First-principles data

Calculations on rhombohedral Al8Pd4Fe3Li (R-3m, No. 166) with r2SCAN meta-GGA yield a largest atomic moment of 1.96 μB, a magnetisation of 0.00 T, a size of the spin polarisation at Fermi level of 0.00 % and a lead of parallel spins over the best other order of -96 meV per magnetic atom.

Calculations on cubic Os4UPa (F-43m, No. 216) with r2SCAN meta-GGA yield a largest atomic moment of 1.90 μB, a magnetisation of 0.27 T, a size of the spin polarisation at Fermi level of 26 % and a lead of parallel spins over the best other order of 36 meV per magnetic atom.

Calculations on tetragonal PdFe3Ba2Ge4 (P42/mcm, No. 132) with r2SCAN meta-GGA yield a largest atomic moment of 2.77 μB, a magnetisation of 0.00 T, a size of the spin polarisation at Fermi level of 0.00 % and a lead of parallel spins over the best other order of -89 meV per magnetic atom.

With r2SCAN meta-GGA, we obtain for monoclinic RuAg3NaO5 (C2/m, No. 12) a largest atomic moment of 1.34 μB, a magnetisation of 0.00 T and a lead of parallel spins over the best other order of -70.3 meV per magnetic atom.

Calculations on tetragonal AgCrZr2 (P4/nmm, No. 129) with r2SCAN meta-GGA yield a largest atomic moment of 2.63 μB, a magnetisation of 0.00 T, a size of the spin polarisation at Fermi level of 0.00 % and a lead of parallel spins over the best other order of -339 meV per magnetic atom.

Calculations on CoFe2O4 (Imma) with r2SCAN+U yield a largest atomic moment of 3.96 μB, a magnetisation of 0.47 T and a lead of parallel spins over the best other order of -206 meV per magnetic atom. Measurements on CoFe2O4 (spinel, Fd-3m) find a saturation magnetisation of 0.5 T (300 K).

With r2SCAN+U, we obtain for orthorhombic GaCo2F7 (C2221, No. 20) a largest atomic moment of 2.63 μB.

With r2SCAN meta-GGA, we obtain for tetragonal AuPd2Fe (P4/mmm, No. 123) a largest atomic moment of 3.43 μB, a magnetisation of 0.75 T, a size of the spin polarisation at Fermi level of 40 % and a lead of parallel spins over the best other order of 13 meV per magnetic atom.

Calculations on triclinic PtSr3N2S2 (P-1, No. 2) with r2SCAN meta-GGA yield a largest atomic moment of 0.27 μB, a magnetisation of 0.00 T and a size of the spin polarisation at Fermi level of 0.00 %.

With r2SCAN+U+rVV10, we obtain for calcite-type iron borate a largest atomic moment of 4.05 μB, a magnetisation of 0.00 T and a lead of parallel spins over the best other order of -114 meV per magnetic atom. Experiment gives FeBO3 (R-3c) an ordered moment of 4.7 μB (for Fe, 77 K) and a saturation magnetisation of 0.0115 T (300 K, weak net magnetisation of antiferromagnet).

Calculations on LiNiOF (Pmc21) with r2SCAN+U yield a largest atomic moment of 1.68 μB, a magnetisation of 0.00 T and a lead of parallel spins over the best other order of -10 meV per magnetic atom.

Calculations on monoclinic CrVGe2 (C2/m, No. 12) with r2SCAN meta-GGA yield a largest atomic moment of 2.94 μB, a magnetisation of 0.00 T and a size of the spin polarisation at Fermi level of 0.00 %.

Calculations on tetragonal Pt2Ni2Mn4B (P4/mmm, No. 123) with r2SCAN meta-GGA yield a largest atomic moment of 3.86 μB, a magnetisation of 1.70 T, a size of the spin polarisation at Fermi level of 12 % and a lead of parallel spins over the best other order of 34 meV per magnetic atom.

With r2SCAN+rVV10, we obtain for monoclinic Co3AsP (P21/m, No. 11) (remark: the magnetic order is undecided) a largest atomic moment of 0.91 μB, a magnetisation of 0.00 T, a size of the spin polarisation at Fermi level of 0.00 % and a lead of parallel spins over the best other order of -4 meV per magnetic atom.

With r2SCAN+U, we obtain for monoclinic FeTm4SbO10 (Pm, No. 6) (remark: 4f moments left out) a largest atomic moment of 3.83 μB, a magnetisation of 0.00 T and a lead of parallel spins over the best other order of -116 meV per magnetic atom.

Calculations on cubic Al6Fe5Si2 (I-43m, No. 217) with r2SCAN meta-GGA yield a largest atomic moment of 2.33 μB, a magnetisation of 0.00 T, a size of the spin polarisation at Fermi level of 0.00 % and a lead of parallel spins over the best other order of -15 meV per magnetic atom.